Computed values

r2SCAN meta-GGA predicts that a LaGe/SiGe(001) stack has a specific interface energy γ_i of 0.340 J/m^2.
r2SCAN meta-GGA gives a Co2Si/Ga2AsP(110) stack a specific interface energy γ_i of 1.52 J/m^2.
r2SCAN meta-GGA predicts that a WSi2/Si(110) stack, with Te segregated at the interface has a specific interface energy γ_i of 1.81 J/m^2.
r2SCAN meta-GGA predicts that Pb on BP(110) has a specific interface energy γ_i of 1.62 J/m^2.